Calculated properties

Tellurium substituting for bromine (next to 2 Ca) in Rb2CaBr4 (C2/m) (1 out of 20) was studied in r2SCAN+D3(BJ)-ATM, where its total magnetization of the cell equals 1 Bohr magnetons and its largest local spin magnetic moment μ_spin equals 0.643 Bohr magnetons.
Within PBEsol, the (10-10) surface of Sc2Rh4ZnSn (R-3m) (5.1 Å film) is found to have an E_vac − EF of 4.0 eV.